Simulation summary

Formula	Space group	Method	Remark	Result
monoclinic HfSn<sub>3</sub>TeS<sub>7</sub>	Pm	r2SCAN+D3(BJ)	-	D(E) averaged from about 0.4 eV below to about 0.4 eV above E<sub>F</sub> 0.105 states/eV per atom
tetragonal Ba<sub>3</sub>GeS<sub>4</sub>	P4/mmm	PET-OMat-S (machine-learned potential)	without LO-TO splitting	highest-frequency Γ mode without LO–TO splitting 299 1/cm
K5AgO2Se	P4/mmm	PBEsol+D3	-	calculated bandgap energy 1.6 eV
tetragonal Hg<sub>2</sub>Zn<sub>2</sub>S<sub>3</sub>Te	P4mm	PBEsol	-	heat of formation -0.2 eV atom⁻¹